compound, space group, theory, result
BaNi2In, P63/mmc, r2SCAN, ε_2 at 0.5 eV excluding the intraband (Drude) term 39; ε_2 at 0.75 eV excluding the intraband (Drude) term 16; ε_2 at 1 eV excluding the intraband (Drude) term 10; ε_2 at 1.25 eV excluding the intraband (Drude) term 12; ε_2 at 1.5 eV excluding the intraband (Drude) term 16; ε_2 at 2 eV excluding the intraband (Drude) term 12
NiNbHf2, P4/mmm, r2SCAN, ε_2 at 3 eV excluding the intraband (Drude) term 15; ε_2 at 5 eV excluding the intraband (Drude) term 12